We ran DFT-PBEsol on Zr₃NbO₈ [Pmm2] and found that its enthalpy of formation is -3.26 eV atom⁻¹.